{"formula": "wurtzite gallium(III) nitride", "case": "Be–Si defect pair (Be_Ga–Si_Ga), Cs geometry, charge q = 0", "xc": "DFT (r2SCAN)", "average Si–N bond length over 4 bonds to the defect Si [Å]": 1.783, "average Be–N bond length over 3 bonds to the defect Be [Å]": 1.791, "net spin magnetic moment [μ_B]": 0}
{"formula": "boron nitride", "sg": "F-43m, No. 216", "case": "Mg–Si defect pair (Mg_B–Si_B), q = 0, point group C1, approximately Cs", "xc": "PBEsol at r2SCAN's lattice", "average Si–N bond length over 4 bonds to the defect Si [Å]": 1.680}